Simulation summary

We ran r²SCAN on MoNAs (Cmc21) and found that its formation energy is -0.09 eV/atom.